[r2SCAN on r2SCAN+rVV10 geometries] hydroxylated m-HfO2(-111) with 2.3 terminal OH, 2.3 bridging OH and 2.3 H2O per nm², F atom (no bond to the surface; accepting an H bond from O) of reacted NF3 (split into FNO (with O from the slab, with no bond to the surface) and 2 × F (on Hf)), adsorbed at a surface density of 0.76 × 10¹⁴ per cm² (remark: other products may be lower): ground-state Bader charge of F = -0.51 e